formula	system	functional	remark	result
gaseous MnI2	name: manganese diiodide	B2GP-PLYP-D3(BJ)//ωB97X-D3(BJ)	not checked against measurements	adiabatic IE 9.46 eV
gaseous NiCl2(thf)	name: dichloro(tetrahydrofuran)nickel	B2GP-PLYP-D3(BJ)//ωB97X-D3(BJ)	not checked against measurements; DFT may falsely share the charge between the ion's pieces	adiabatic ionization potential (cation consists of loosely bound fragments) 8.22 eV
gaseous GaBr2I	name: dibromoiodogallium	r2SCAN-D4//ωB97X-D3(BJ)	not checked against measurements	adiabatic IE 9.65 eV; adiabatic electron affinity 2.17 eV
gaseous Si(SiMe3)Cl	name: chloro(trimethylsilyl)silicon	ωB97M-V//ωB97X-D3(BJ)	not checked against measurements	adiabatic IE 7.32 eV
gaseous Mo(iPr)F5	name: pentafluoro(isopropyl)molybdenum	B2GP-PLYP-D3(BJ)//ωB97X-D3(BJ)	not checked against measurements; DFT may falsely share the charge between the ion's pieces	adiabatic ionization potential (cation consists of loosely bound fragments) 7.93 eV
gaseous AsFBr2	name: dibromofluoroarsine	PBE0-D3(BJ)//ωB97X-D3(BJ)	not checked against measurements	adiabatic IE 10.17 eV; electron affinity (vertical) 0.40 eV; adiabatic electron affinity 1.87 eV; vertical detachment energy (VDE) of the anion 3.75 eV
gaseous CHFCFCF2	-	ωB97M-V//ωB97X-D3(BJ)	not checked against measurements	adiabatic IE 7.88 eV
gaseous CuI	name: copper monoiodide	r2SCAN-D4//ωB97X-D3(BJ)	not checked against measurements; includes a large, rough spin-orbit shift	adiabatic IE 8.75 eV
gaseous MgI2	name: magnesium diiodide	CCSD(T)//ωB97X-D3(BJ)	not checked against measurements	adiabatic IE 9.67 eV; electron affinity (vertical) 0.54 eV; adiabatic electron affinity 1.30 eV; vertical detachment energy (VDE) of the anion 1.97 eV
gaseous MgF2	name: magnesium difluoride	CCSD(T)//ωB97X-D3(BJ)	not checked against measurements	adiabatic IE 13.00 eV; electron affinity (vertical) 0.32 eV; adiabatic electron affinity 0.68 eV; vertical detachment energy (VDE) of the anion 1.33 eV
gaseous RuF3	name: ruthenium trifluoride	ωB97M-V//ωB97X-D3(BJ)	not checked against measurements; a ground state's spin is unsure	adiabatic IE 10.71 eV
gaseous AsH(OtBu)	name: (tert-butoxo)hydridoarsenic	ωB97M-V//ωB97X-D3(BJ)	not checked against measurements	adiabatic IE 7.51 eV